DFT results

Within HSE06 hybrid DFT, missing O atom near the interface of a SiO2 film on Si(110) (d = 2.6 Å from interface 2 into a-SiO2, local coordination 2 × Si) (remark: one site in one model; a metastable level; the carrier is trapped on other atoms nearby; its rebonding leaves an atom further out short of a bond; this method missed its lab check) is found to have an E_t − E_v (+2/+1), Si of 0.20 eV, an E_c − E(+2/+1), Si of 0.92 eV, a (+2/+1) charge transition level above the a-SiO2 VBM of 3.80 eV and an E_CBM(a-SiO2) − ε(+2/+1) of 3.67 eV.